At the GGA-PBEsol level, NaHfAl₄ intermetallic (space group Pm, #6) shows a mean bond length between the Hf site and its 14 nearest neighbours of 3.142 angstrom.